{"compound": "cubic AcTe", "space_group": "Fm-3m", "method": "LDA", "crystallographic density D_x [g/cm^3]": 8.36, "ΔE vs. competing phases [meV/atom]": -116, "DOS(E_F) [per eV per atom]": 0.62}
{"compound": "Mg2ZnP2", "space_group": "P3m1", "method": "r2SCAN", "crystallographic density D_x [g/cm^3]": 3.21, "ΔE vs. competing phases [meV/atom]": 14, "cohesive energy [eV per atom]": 2.98}
{"compound": "triclinic Cr5(PO4)4", "space_group": "P-1", "method": "r²SCAN+U+rVV10", "crystallographic density D_x [g/cm^3]": 3.61, "ΔE vs. competing phases [meV/atom]": 60}
{"compound": "rhombohedral Rb2Sn2O3", "space_group": "R-3m", "method": "r²SCAN+rVV10", "crystallographic density D_x [g/cm^3]": 4.78, "ΔE vs. competing phases [meV/atom]": -53, "cohesive energy [eV per atom]": 4.07}
{"compound": "spinel cadmium indium sulfide", "method": "r²SCAN+rVV10", "crystallographic density D_x [g/cm^3]": 4.86, "ΔE vs. competing phases [meV/atom]": -43, "cohesive energy [eV per atom]": 3.51, "measured": "density = 4.93 g/cm³ (spinel)"}
{"compound": "ScW15Rh48", "space_group": "Fmm2", "method": "r2SCAN", "crystallographic density D_x [g/cm^3]": 14.27, "ΔE vs. competing phases [meV/atom]": -4, "cohesive energy [eV per atom]": 6.32, "DOS(E_F) [per eV per atom]": 0.71}
{"compound": "AlB2-type ThNi2", "method": "r2SCAN", "crystallographic density D_x [g/cm^3]": 10.68, "ΔE vs. competing phases [meV/atom]": 36, "cohesive energy [eV per atom]": 5.45, "DOS(E_F) [per eV per atom]": 1.08}
{"compound": "monoclinic Sb5Se5S2", "space_group": "C2/m", "method": "r²SCAN+D4", "crystallographic density D_x [g/cm^3]": 5.42, "ΔE vs. competing phases [meV/atom]": 89, "DOS(E_F) [per eV per atom]": 0.19}
{"compound": "orthorhombic La4Pd3Zn", "space_group": "Pmm2", "method": "r2SCAN", "crystallographic density D_x [g/cm^3]": 7.46, "ΔE vs. competing phases [meV/atom]": 15, "cohesive energy [eV per atom]": 4.39, "DOS(E_F) [per eV per atom]": 0.78}
{"compound": "Cu5FeO8", "space_group": "F-43m", "method": "r²SCAN+U", "crystallographic density D_x [g/cm^3]": 5.93, "ΔE vs. competing phases [meV/atom]": 11}
{"compound": "SrCaSn", "space_group": "Pnma", "method": "r2SCAN", "crystallographic density D_x [g/cm^3]": 3.90, "ΔE vs. competing phases [meV/atom]": -36, "cohesive energy [eV per atom]": 3.19}
{"compound": "alpha-Bi2O2(SeO3)", "method": "r²SCAN+rVV10", "crystallographic density D_x [g/cm^3]": 7.61, "ΔE vs. competing phases [meV/atom]": -52, "cohesive energy [eV per atom]": 4.01}
{"compound": "orthorhombic TmCoGe2", "space_group": "Cmcm", "method": "r2SCAN", "crystallographic density D_x [g/cm^3]": 9.09, "ΔE vs. competing phases [meV/atom]": 34, "DOS(E_F) [per eV per atom]": 0.41}
{"compound": "half-Heusler MgNiSb", "space_group": "F-43m", "method": "r2SCAN", "crystallographic density D_x [g/cm^3]": 6.19, "ΔE vs. competing phases [meV/atom]": -50, "cohesive energy [eV per atom]": 3.41, "DOS(E_F) [per eV per atom]": 0.48}
{"compound": "orthorhombic BaLaCuSe3", "space_group": "Pnma", "method": "r2SCAN", "crystallographic density D_x [g/cm^3]": 5.67, "ΔE vs. competing phases [meV/atom]": -50, "cohesive energy [eV per atom]": 4.78}
{"compound": "monoclinic cadmium arsenate (Cd3(AsO4)2)", "space_group": "P21/c", "method": "r²SCAN+rVV10", "crystallographic density D_x [g/cm^3]": 5.71, "ΔE vs. competing phases [meV/atom]": -14, "cohesive energy [eV per atom]": 4.00}